r2SCAN+U predicts that BaCaCoF6 (space group P-31c) has a spin splitting between the valence band edges of 0.88 eV and an energy of the other spin channel's band edge above the conduction band minimum of 0.56 eV.
DFT-r2SCAN gives CuMg3O4 (space group Pm-3m) a NN Cu–O separation of 2.10 Å and a NN Mg–O separation of 2.10 Å.
r2SCAN + spin-orbit coupling gives KBiS2 (space group R-3m) a valence-band spin-splitting energy of 0.00 meV, a spin-splitting parameter α of the valence band of 0.00 eV Å, a spin-orbit-induced spin splitting in the conduction band of 0.00 meV and a k-linear conduction-band spin-splitting coefficient of 0.00 eV Å.
DFT-r2SCAN predicts that La2NiZnC (space group P4/mmm) has a NN Ni–C separation of 1.82 Å, a NN La–C separation of 2.70 Å and a NN La–Zn separation of 3.25 Å.
DFT-r2SCAN predicts that Gd2GaSbO7 (space group Imma) has a mean atoms-in-molecules (AIM) basin volume for Gd of 14.2 Å³, a mean atoms-in-molecules (AIM) basin volume for Ga of 7.3 Å³, a mean atoms-in-molecules (AIM) basin volume for Sb of 9.0 Å³ and a mean atoms-in-molecules (AIM) basin volume for O of 13.0 Å³.
DFT-r2SCAN gives Zr3TiFe8 (space group R3m) a maximum ρλ over the transport axes of 16.3 ×10⁻¹⁶ Ω m² and a current spin polarisation P of 4 %.
DFT-r2SCAN predicts that Mg5CrRh6 (space group Immm) has an atomic volume of 14.5 A^3/atom.
r2SCAN+rVV10 predicts that Fr4H3F (space group Pm-3m) has an atomic volume of 31.0 A^3/atom.
r2SCAN+rVV10 shifted to the HSE06 gap gives BaAg2GeSeS3 (space group P1) a refractive index n at 46° from [100] (λ = 589 nm) of 2.53, a refractive index at 589 nm in a direction 38° from the b axis of 2.71 and a n (λ = 589 nm, E at 45° to c) of 2.74.
DFT-r2SCAN predicts that Sc5PSe5 (space group C2/m) has a Vzz at the P nucleus of 1.40 ×10²¹ V/m² and an EFG asymmetry parameter η at the P site of 0.20.
DFT-r2SCAN predicts that A15 V3Ir (remark: metallic, and in good metals electrons carry most of the heat) has a κel at 300 K from the Wiedemann–Franz relation of 44 W/mK, a Pugh's ratio B/G of 1.92, a longitudinal wave velocity of 6.40 km/s, a shear wave velocity of 3.55 km/s, a mean sound velocity vm of 3.96 km/s, a TD of 495 K and a κL,min of 1.3 W/mK. As measured, it has a Debye temperature of 445 K (A15).
DFT-r2SCAN predicts that LaScRuO6 (space group P312) has a Ru 4d PDOS per atom integrated over occupied states of 5.4, an EF-referenced center of mass of the occupied Ru 4d partial DOS of -4.83 eV, an O 2p PDOS per atom integrated over occupied states of 4.8 and an EF-referenced center of mass of the occupied O 2p partial DOS of -2.66 eV.